Q: What does DFT-PBEsol give for MnFeCo (Fmm2)?
A: The maximum spin magnetic moment on a single atom is 2.192 μB.

Task: estimate the DFT-PBE result for a Vac_O^{0} center (next to 4 Zr) in ordered Hf0.2Zr0.8O2 (I4/m) (45-atom cell).
Answer: maximum spin magnetic moment on a single atom 0.103 μB

Q: What does DFT-PBE give for the L12 Ni3Fe (111) surface (8.2 Å film)?
A: The maximum spin magnetic moment on a single atom is 2.958 μB.

Q: What does DFT (LDA) give for a Se_Cl center in B2 KCl (1 in 16) (remark: doubtful: differences from other cells or methods may come from unequal k-meshes, smearings or other settings)?
A: The maximum spin magnetic moment on a single atom is 0.845 μB.